With r2SCAN+SOC, we obtain for a Ge dopant on a Ga site (5-fold site) in tetragonal LaZnGa₃ (I4mm) (1-in-15 replacement) a DOS near EF (about ±0.4 eV) of 0.260 states/eV per atom.